Calculated properties

We ran r²SCANh on TaAg3O4 (P4122) and found that its net magnetization is 0.00 Bohr magnetons per atom.
When LBO (LiB3O5) is calculated with DFT-HSE06, the computed min. direct gap is 8.35 eV. Experimentally, it has a band gap of 7.75 eV (298 K, direct).
We ran r²SCAN, for the best-conducting or the mean polarisation on Y2Ca3As3 (P63/mcm) (remark: above a zero of ε1 at 1.23 eV that is too damped to count) and found that its energy of the lowest-lying plasmon mode for the most conducting or the mean polarization is 9.35 eV.
When Zr4RuRh3AgSb4 (P-43m) is calculated with a learned potential, on a structure that the potential relaxed and DFT didn't, the mean atomic volume of the structure optimised with a machine-learned potential and not with DFT is 19.61 Å^3/atom, the MLFF formation energy E_form of the MLFF-optimised structure without DFT re-optimisation is -0.824 eV per atom and the ΔE_MLIP vs. competing phases (MLIP-relaxed, not DFT-relaxed) is 103 meV atom⁻¹.
We ran r²SCAN+U on Cu2AgNaO4 (P-1) and found that its average volume per atom is 11.4 Å^3/atom.
When AlNb6Ta (Pm-3) is calculated with anisotropic Eliashberg theory in r²SCAN, the superconducting transition temperature from anisotropic Eliashberg theory with the r2SCAN functional is 3.4 K.
We ran DFT-HSE06 on PtSe (P42/mbc) and found that its average volume per atom is 19.7 Å^3/atom.
We ran DFT-r2SCAN on BeNa3F5 (P-43m) and found that its E_f is -3.14 eV per atom.